Simulation summary

When In4As2NP (space group Cm, #8) (pressurized to 0.5 GPa) is calculated with r2SCAN+rVV10, the calculated band gap is 0.00 eV. We ran HISS+SOC on HgNa2SiS4 (space group I-42m, #121) and found that its calculated band gap is 2.92 eV. We ran DFT-PBEsol on SnYCsCl6 (space group P312, #149) ((0001)-plane biaxial strain: -1.5%) and found that its calculated band gap is 3.88 eV. When Ge6S5Se (space group C2/m, #12) is calculated with r2SCAN+SOC, the calculated band gap is 0.00 eV. When monoclinic Ga2O3 (-0.8% strain applied along the [100] axis) is calculated with GLLB-SC, the calculated band gap is 4.56 eV. As measured, unstrained Ga2O3 (C2/m) has a band gap of 4.8 eV. We ran HSE12 on CdMg3S4 (space group Pmm2) and found that its calculated band gap is 3.98 eV. We ran SCAN0 on ordered Rb0.25K0.75NaS (space group I4mm, #107) (+1.8% [100]/[001] shear strain) and found that its calculated band gap is 4.46 eV. When InAl2Ag3Zr6 (space group Cmmm, #65) is calculated with WC, the calculated band gap is 0.00 eV.